First-principles data

PBEsol ΔSCF on r2SCAN+rVV10 geometries gives a surface Cu atom (bonded to 9 Cu, and to Al of the adsorbate; level with the adsorbate-free surface's top heavy atom; one of 3 alike) beside intact adsorbed AlCl on bare Cu(111) (coverage 1.14 per nm²) (remark: its lab check passed, but had no case like this) a core-level Cu 2p3/2 binding energy (from the Fermi level, calibrated to one measured line) of 933.01 eV and a core-level Cu 2p3/2 binding-energy shift (relative to the substrate's own line) of 0.20 eV.